{"formula": "YZrCo₂", "sg": "P4/mmm", "case": "(110) face, thickness t = 6.8 Å", "xc": "r2SCAN", "density of electronic states g(E) within roughly 0.2 eV on either side of the Fermi level [states/eV per atom]": 0.836, "spin polarization near the Fermi level [%]": -19.11}
{"formula": "Ba₃Rh", "sg": "Cmcm", "xc": "HSE06", "density of electronic states g(E) within roughly 0.2 eV on either side of the Fermi level [states/eV per atom]": 0.790}
{"formula": "LaPt", "sg": "Fm-3m", "case": "(110) surface, 16.8 Å film", "xc": "vdW-DF-cx", "density of electronic states g(E) within roughly 0.2 eV on either side of the Fermi level [states/eV per atom]": 0.608}
{"formula": "Au3Ag4", "sg": "Immm", "xc": "PBEsol", "density of electronic states g(E) within roughly 0.2 eV on either side of the Fermi level [states/eV per atom]": 0.267, "modulus of rigidity (Hill average) [GPa]": 35.10, "VRH-averaged elastic modulus E [GPa]": 97.32, "VRH Poisson's ratio": 0.387, "vL (polycrystal) [km s⁻¹]": 3.620, "transverse sound velocity vt of the polycrystalline aggregate [km s⁻¹]": 1.557}
{"formula": "TiCuGeSi", "sg": "P4/nmm", "xc": "r2SCAN", "density of electronic states g(E) within roughly 0.2 eV on either side of the Fermi level [states/eV per atom]": 0.494}
{"formula": "NbRh₈", "sg": "I4/mmm", "case": "(001) face, thickness t = 5.7 Å", "xc": "HSE06", "density of electronic states g(E) within roughly 0.2 eV on either side of the Fermi level [states/eV per atom]": 1.155}
{"formula": "SrCd₂", "sg": "Imma", "case": "(110) face, thickness t = 8.5 Å", "xc": "LDA", "density of electronic states g(E) within roughly 0.2 eV on either side of the Fermi level [states/eV per atom]": 0.752}
{"formula": "Ta₄In", "sg": "I4/m", "case": "(001) face, thickness t = 6.9 Å", "xc": "r2SCAN", "density of electronic states g(E) within roughly 0.2 eV on either side of the Fermi level [states/eV per atom]": 0.766}
{"formula": "BaCaGa", "sg": "P4/nmm", "case": "(101) surface, 12.9 Å film", "xc": "vdW-DF3-opt2", "density of electronic states g(E) within roughly 0.2 eV on either side of the Fermi level [states/eV per atom]": 1.623}
{"formula": "CeNi₂Ge₂", "sg": "I4/mmm", "xc": "optB86b-vdW", "density of electronic states g(E) within roughly 0.2 eV on either side of the Fermi level [states/eV per atom]": 1.429, "spin polarization near the Fermi level [%]": 16.23, "maximum spin magnetic moment on a single atom [Bohr magnetons]": 0.232}
{"formula": "hcp nickel", "case": "(11-20) face, thickness t = 4.9 Å", "xc": "LDA", "density of electronic states g(E) within roughly 0.2 eV on either side of the Fermi level [states/eV per atom]": 2.122, "spin polarization near the Fermi level [%]": -86.01, "maximum spin magnetic moment on a single atom [Bohr magnetons]": 0.719}
{"formula": "HfNbAg", "sg": "P4/nmm", "case": "(100) face, thickness t = 6.8 Å", "xc": "HSEsol", "density of electronic states g(E) within roughly 0.2 eV on either side of the Fermi level [states/eV per atom]": 0.758}